Computed values

r²SCAN+U gives Fe(OH)F2 (I4_122) a ρ of 2.56 g/cm^3 and a decomposition energy (negative if stable) of 27 meV/atom.
r²SCAN+rVV10 gives Cs2KBiBr6 (C2/m) a net spin moment of 0.00 μB per atom.
HSE06 predicts that LiBaPO4 (P63) has a calculated direct gap Eg^dir of 6.61 eV, a ρ of 4.02 g/cm^3 and a decomposition energy (negative if stable) of -5 meV/atom.
r²SCAN+rVV10 predicts that TlGdSe2 (thallium gadolinium selenide) (R-3m) has a Tl s-orbital contribution to the top of the valence band of 20 %.